According to PBEsol on r2SCAN+rVV10 geometries, an unsupported (10-10) slab of corundum-type α-Al2O3 (space group R-3c) containing 12 cation layers (orientation given for a 4.8 × 4.8 × 13.0 Å bulk cell, each surface carrying 3 adsorbed HCl per 62 Å²) (remark: not checked against measurements; sensitive to the arrangement of H) has an absolute electrostatic potential energy difference between the vacuum regions on either side of the slab of 0.00 eV.

According to RPBE on r2SCAN+rVV10 geometries, one Ti atom on suspended single-layer 1H-MoTe2 with one O substituting for Te on the upper side (remark: not checked against measurements; a trap on the path costs more to leave; assumes that the spin changes freely) has a penetration barrier from above, relative to the landing site of 2.05 eV and a permeation barrier through the sheet from the lower side, relative to the adsorption site where the atom lands of 1.65 eV.